Computed values

Calculations on a sheet of AlPSiS in P3m1 (1 layer) with rVV10 yield a cleavage energy of 0.3 J/m². With rVV10, we obtain for a sheet of PbZnSeTe in P3m1 (3 layers) a cleavage energy of 0.4 J/m². With rev-vdW-DF2, we obtain for an isolated sheet of Sn3PtS8 in R-3m (N = 2 layers) a cleavage energy of 0.3 J/m². With PET-OMat-S+D3(BJ) (machine-learned potential), we obtain for an isolated sheet of HfZrS2Se2 in P21/m (N = 4 layers) a cleavage energy of 0.4 J/m². With rVV10, we obtain for an isolated sheet of C3N2H4I in C2/m (N = 2 layers) a cleavage energy of 0.3 J/m². Calculations on an isolated sheet of CuNb2Se6 in C2/m (1L) with r²SCAN+D3(BJ)-ATM yield a cleavage energy of 0.3 J/m². Calculations on an isolated sheet of CrSeBr in P3m1 (N = 2 layers) with rVV10 yield a cleavage energy of 0.4 J/m². Calculations on an isolated sheet of CoI3 in R-3 (N = 2 layers) with rVV10 yield a cleavage energy of 0.3 J/m². Calculations on a sheet of TlBr in Cmcm (1 layer) with rev-vdW-DF2 yield a cleavage energy of 0.3 J/m². With r²SCAN+D3(BJ), we obtain for an isolated sheet of BSe in R3m (1L) a cleavage energy of 0.3 J/m². Calculations on an isolated sheet of InS in R-3m (N = 4 layers) with r²SCAN+D3(BJ) yield a cleavage energy of 0.3 J/m². Calculations on an isolated sheet of SiTe in Cmc21 (N = 3 layers) with PET-OMat-S+D3(BJ) (machine-learned potential) yield a cleavage energy of 0.4 J/m². Calculations on an isolated sheet of CoSeS in P3m1 (1L) with rVV10 yield a cleavage energy of 0.7 J/m². With r²SCAN+D3(BJ), we obtain for a sheet of Hf2TaSe6 in C2/m (1 layer) a cleavage energy of 0.4 J/m². With r²SCAN+D3(BJ), we obtain for an isolated sheet of VSe2 in P63/mmc (1L) a cleavage energy of 0.5 J/m². Calculations on an isolated sheet of Ga4TeS3 in Cm (N = 2 layers) with r²SCAN+D3(BJ) yield a cleavage energy of 0.3 J/m². Calculations on an isolated sheet of MgCdI4 in P2/m (1L) with SevenNet-0+D3(BJ) (machine-learned potential) yield a cleavage energy of 0.2 J/m². Calculations on an isolated sheet of HfS2Br2 in C2/m (1L) with rev-vdW-DF2 yield a cleavage energy of 0.2 J/m². Calculations on an isolated sheet of TaSnS4 in P21/m (N = 2 layers) with r²SCAN+D3(BJ) yield a cleavage energy of 0.4 J/m². With HSE06+D3, we obtain for an isolated sheet of Pt4S3Se5 in Pm (N = 2 layers) a cleavage energy of 0.4 J/m². With HSE06+D3, we obtain for a sheet of Sb2OSSe in C2/m (1 layer) a cleavage energy of 0.3 J/m². Calculations on an isolated sheet of In5GaSe3S3 in Cm (N = 2 layers) with rVV10 yield a cleavage energy of 0.3 J/m². Calculations on an isolated sheet of InGaSe2 in Imm2 (N = 2 layers) with HSE06+D3 yield a cleavage energy of 0.2 J/m². With r²SCAN+rVV10, we obtain for a sheet of Mo2S3Te in Pmc21 (3 layers) a cleavage energy of 0.5 J/m². Calculations on an isolated sheet of InBr3 in C2/m (N = 3 layers) with PET-OMat-S+D3(BJ) (machine-learned potential) yield a cleavage energy of 0.2 J/m². Calculations on an isolated sheet of Hf4SSe6Te in Cm (1L) with rVV10 yield a cleavage energy of 0.4 J/m². Calculations on an isolated sheet of 14H polytype of PbI2 (N = 3 layers) with r²SCAN+rVV10 yield a cleavage energy of 0.2 J/m². Calculations on an isolated sheet of Ta2Se in P4/nmm (1L) with r²SCAN+D3(BJ) yield a cleavage energy of 0.8 J/m². Calculations on an isolated sheet of Sn2SSe3 in P-1 (N = 2 layers) with HSE06+D3 yield a cleavage energy of 0.2 J/m². Calculations on an isolated sheet of Sc2CF2 in R-3m (N = 3 layers) with SevenNet-l3i5+D3(BJ) (machine-learned potential) yield a cleavage energy of 0.7 J/m². Calculations on an isolated sheet of CrSCl in P3m1 (N = 3 layers) with r²SCAN+rVV10 yield a cleavage energy of 0.3 J/m². With HSE06+D3, we obtain for an isolated sheet of CuC4N2H4Cl2 in C2/m (1L) a cleavage energy of 0.3 J/m².